Computed values

Task: estimate the EAM (force field) result for Pt3AgAu (space group P1).
Answer: bulk modulus 205 GPa

Q: What does SevenNet-0 (machine-learned potential) give for Y6As5S (space group C2/m)?
A: The bulk modulus is 77 GPa.

Task: estimate the PET-OMAD-S (machine-learned potential) result for SrRh6Sn3P (space group P-6m2).
Answer: bulk modulus 153 GPa

When WC (P-6m2) is measured, the bulk modulus is 383 GPa (ceramic, hot-pressed, 2.8 wt% W2C, about 1% porosity).
Q: What does PBEsol give for WC (space group P6_3/mmc)?
A: The bulk modulus is 401 GPa.

Task: estimate the bond-order (force field) result for ordered CdSe0.5Te0.5 (space group P3m1).
Answer: bulk modulus 43 GPa

Q: What does PBEsol give for Mg3Cu4Sn (space group I4/mmm) (at the lattice parameters of Mg3Cu4Al)?
A: The bulk modulus is 111 GPa.

Q: What does PBEsol give for VFe3 (space group Pm-3m) (remark: doubtful)?
A: The bulk modulus is 245 GPa.

Q: What does rev-vdW-DF2 give for ordered AlTe0.5Se0.5 (space group P3m1)?
A: The bulk modulus is 27 GPa.

Q: What does PET-OMat-S (machine-learned potential) give for Y2PdAu3Ga4 (space group P-4m2)?
A: The bulk modulus is 94 GPa.

Q: What does MACE-MPA-0 (machine-learned potential) give for TiV3Co4Ge4 (space group Pm)?
A: The bulk modulus is 178 GPa.

Q: What does PBEsol give for Zr3Ga (space group Pm-3m)?
A: The bulk modulus is 109 GPa.

Q: What does r2SCAN give for KScO2 (space group P6_3/mmc) (under an applied pressure of 10 GPa)?
A: The bulk modulus is 152 GPa.

Task: estimate the PBEsol result for TaNiGa2 (space group P4/mmm).
Answer: bulk modulus 177 GPa

Q: What does r²SCAN+D3(BJ) give for AlS2 (space group P-1)?
A: The bulk modulus is 24 GPa.

Task: estimate the MACE-MPA-0 (machine-learned potential) result for PdNiSn (space group P-62m).
Answer: bulk modulus 140 GPa

Q: What does PBEsol give for V10Os (space group C2/m)?
A: The bulk modulus is 220 GPa.